[r2SCAN] cubic perovskite CsCaF3 (space group Pm-3m): mean phonon frequency (Cs) = 67 cm-1, mean phonon frequency (Ca) = 245 cm-1, mean phonon frequency (F) = 215 cm-1
[r2SCAN+rVV10] β-Cu2HgI4 (space group I-42m): mean phonon frequency (Cu) = 104 cm-1, mean phonon frequency (Hg) = 60 cm-1, mean phonon frequency (I) = 91 cm-1
[r2SCAN] LaPS (space group Pnma): mean phonon frequency (La) = 121 cm-1, mean phonon frequency (P) = 219 cm-1, mean phonon frequency (S) = 229 cm-1
[r2SCAN+rVV10] BaTb2S4 (space group Pnma): mean phonon frequency (Ba) = 93 cm-1, mean phonon frequency (Tb) = 108 cm-1, mean phonon frequency (S) = 224 cm-1
[r2SCAN] KAu(NO3)4 (space group P21/c): mean phonon frequency (K) = 106 cm-1, mean phonon frequency (Au) = 139 cm-1, mean phonon frequency (N) = 913 cm-1, mean phonon frequency (O) = 482 cm-1
[r2SCAN+U] MgMnC2O6 (space group No. 148): mean phonon frequency (Mg) = 312 cm-1, mean phonon frequency (Mn) = 182 cm-1, mean phonon frequency (C) = 1025 cm-1, mean phonon frequency (O) = 535 cm-1
[r2SCAN] IrMgBa2O6 (space group No. 225): mean phonon frequency (Ba) = 113 cm-1, mean phonon frequency (Mg) = 292 cm-1, mean phonon frequency (Ir) = 206 cm-1, mean phonon frequency (O) = 406 cm-1
[r2SCAN+rVV10] NbLiCs2S4 (space group No. 2): mean phonon frequency (Cs) = 55 cm-1, mean phonon frequency (Li) = 311 cm-1, mean phonon frequency (Nb) = 222 cm-1, mean phonon frequency (S) = 210 cm-1
[r2SCAN] α-PbMgNa2: mean phonon frequency = 126 cm-1, Debye temperature of the mean phonon frequency = 241 K, widest phonon gap = 42 cm-1, zero point energy = 23.3 meV/atom, isochoric specific heat at 298 K = 0.347 J/(g K)
[r2SCAN] AgZnAlF6 (space group P-31c): mean phonon frequency (Ag) = 82 cm-1, mean phonon frequency (Zn) = 188 cm-1, mean phonon frequency (Al) = 452 cm-1, mean phonon frequency (F) = 315 cm-1
[r2SCAN] Zn4OS3 (space group P-43m): mean phonon frequency (Zn) = 155 cm-1, mean phonon frequency (O) = 389 cm-1, mean phonon frequency (S) = 282 cm-1
[r2SCAN+rVV10] TlYTe2 (space group R-3m): mean phonon frequency (Tl) = 43 cm-1, mean phonon frequency (Y) = 128 cm-1, mean phonon frequency (Te) = 94 cm-1
[r2SCAN] Zn2InTaN4 (space group Pmn21): mean phonon frequency (Zn) = 173 cm-1, mean phonon frequency (In) = 157 cm-1, mean phonon frequency (Ta) = 183 cm-1, mean phonon frequency (N) = 537 cm-1
[r2SCAN+U] MoO2 (space group No. 225): mean phonon frequency (Mo) = 248 cm-1, mean phonon frequency (O) = 512 cm-1
[r2SCAN+U] V2CaO4 (space group No. 70): mean phonon frequency (Ca) = 248 cm-1, mean phonon frequency (V) = 285 cm-1, mean phonon frequency (O) = 437 cm-1
[r2SCAN] Au2Ba5O8 (space group No. 139): mean phonon frequency (Ba) = 101 cm-1, mean phonon frequency (Au) = 140 cm-1, mean phonon frequency (O) = 353 cm-1